First-principles data

the ligand exchange reaction [Fe(H2O)6]³⁺ + H2NSO3⁻ → [Fe(H2NSO3)(H2O)5]²⁺ + H2O in water (ligand, in any protonation state: sulfamate) was studied in PBE0-D3(BJ)/SMD//B3LYP-D4 with 12 explicit outer waters (remark: the same calculation in ωB97M-V/SMD missed its lab check; the method's mean absolute error on like measurements is 2.2 log units), where its log10 K_assoc at T = 25 °C equals 0.1.
Within ωB97M-V/SMD//B3LYP-D4 with 12 explicit outer waters, the reaction [Ru(H2O)6]³⁺ + C4H13N3 ⇌ [Ru(C4H13N3)(H2O)3]³⁺ + 3 H2O in aqueous solution (ligand, in any protonation state: diethylenetriamine) (remark: this method missed its lab check; the method's mean absolute error on like measurements is 1.8 log units) is found to have a log10 K_assoc at T = 25 °C of 29.5 and a ΔrG° at 25 °C of -168.3 kJ mol⁻¹.
Within ωB97M-V/SMD//B3LYP-D4 with 12 explicit outer waters, the substitution of Cl⁻ for H2O in [PdCl(H2O)3]⁺ to form [PdCl2(H2O)2] in aqueous solution (remark: this method missed its lab check; the method's mean absolute error on like measurements is 1.8 log units) is found to have a log10 K_assoc at T = 25 °C of 2.8 and a ΔrG° at 25 °C of -15.8 kJ mol⁻¹.
the aqueous equilibrium [ZnF3(H2O)2]⁻ + F⁻ ⇌ [ZnF4]²⁻ + 2 H2O was studied in ωB97M-V/SMD//B3LYP-D4 with 12 explicit outer waters plus a DLPNO-CCSD(T) correction found without them (remark: the same calculation in ωB97M-V/SMD missed its lab check; the method's mean absolute error on like measurements is 2.3 log units), where its log10 K_assoc at T = 25 °C equals -2.1.
[Pb(NH3)3(H2O)2]^2+ + NH3 <=> [Pb(NH3)4(H2O)]^2+ + H2O (aqueous) was studied in PBE0-D3(BJ)/SMD//B3LYP-D4 with no outer waters (remark: the same calculation in ωB97M-V/SMD missed its lab check; the method's mean absolute error on like measurements is 8.8 log units), where its log10 K_assoc at T = 25 °C equals 1.0.
Within r2SCAN-D4/SMD//B3LYP-D4 with no outer waters, the solution-phase equilibrium HO2⁻ + [Mn(H2O)6]²⁺ ⇌ [Mn(HO2)(H2O)5]⁺ + H2O (solvent: water) (ligand, in any protonation state: peroxide) (remark: the same calculation in ωB97M-V/SMD missed its lab check; the method's mean absolute error on like measurements is 8.8 log units) is found to have a log10 K_assoc at T = 25 °C of 10.8.
the complex formation step NH2OH + [In(NH2OH)(H2O)5]³⁺ ⇌ [In(NH2OH)2(H2O)4]³⁺ + H2O in aqueous medium (ligand, in any protonation state: hydroxylamine) was studied in ωB97M-V/SMD//B3LYP-D4 with 12 explicit outer waters (remark: this method missed its lab check; the method's mean absolute error on like measurements is 1.8 log units), where its log10 K_assoc at T = 25 °C equals 1.1 and its ΔrG° at 25 °C equals -6.2 kJ mol⁻¹.
the reaction of [Zn(H2O)6]²⁺ with C4H5NO4²⁻ in water to give [Zn(C4H5NO4)(H2O)3] and 3 H2O (ligand, in any protonation state: iminodiacetate) was studied in ωB97M-V/SMD//B3LYP-D4 with 12 explicit outer waters plus a DLPNO-CCSD(T) correction found without them (remark: the same calculation in ωB97M-V/SMD missed its lab check; the method's mean absolute error on like measurements is 2.3 log units; a structure keeps a stray imaginary mode), where its log10 K_assoc at T = 25 °C equals 16.1.
[Pd(H2O)4]²⁺ + SO4²⁻ = [Pd(SO4)(H2O)3] + H2O (aqueous) (ligand, in any protonation state: sulfate) was studied in DLPNO-CCSD(T)/CBS//B3LYP-D4 plus ωB97M-V/SMD solvation with no outer waters (remark: the same calculation in ωB97M-V/SMD missed its lab check; the method's mean absolute error on like measurements is 9.5 log units), where its log10 K_assoc at T = 25 °C equals 17.7.
Within PBE0-D3(BJ)/SMD//B3LYP-D4 with no outer waters, the substitution of F⁻ for H2O in [LaF2(H2O)6]⁺ to form [LaF3(H2O)5] in aqueous solution (remark: the same calculation in ωB97M-V/SMD missed its lab check; the method's mean absolute error on like measurements is 8.8 log units) is found to have a log10 K_assoc at T = 25 °C of 9.9.
Within PBE0-D3(BJ)/SMD//B3LYP-D4 with 12 explicit outer waters, the aqueous-phase reaction [Zn(H2O)6]²⁺ + C2H6O2 → [Zn(C2H6O2)(H2O)4]²⁺ + 2 H2O (ligand, in any protonation state: ethylene glycol) (remark: the same calculation in ωB97M-V/SMD missed its lab check; the method's mean absolute error on like measurements is 2.2 log units) is found to have a log10 K_assoc at T = 25 °C of 2.3.
the aqueous equilibrium [Cu(CN)2(H2O)2]⁻ + CN⁻ ⇌ [Cu(CN)3]²⁻ + 2 H2O (ligand, in any protonation state: cyanide) was studied in ωB97M-V/C-PCM//B3LYP-D4 with no outer waters (remark: the same calculation in ωB97M-V/SMD missed its lab check), where its log10 K_assoc at T = 25 °C equals 7.7.